Computed values

Q: What does r2SCAN+rVV10 shifted to the HSE06 gap give for C₆H₉BBr₃P [P2₁/c, no. 14]?
A: The index of refraction at 589 nm approximately perpendicular to the bc-plane is 1.79, the refractive index n_b at 589 nm is 1.79 and the index of refraction at 589 nm for light polarized 10° from the c-axis is 1.83.

Task: estimate the DFT (r2SCAN) result for Sc2MgSn3 [C2/c].
Answer: L* (CIELAB colour) 82, CIE 1976 a* coordinate 0.00, colour coordinate b* -1 and C*_ab 1